Calculated properties

crystal, symmetry, system, functional, surface energy γ [J m-2]
Ti2NbVO8, Imm2, "(100) surface, 9.8 Å film", r²SCAN, 1.00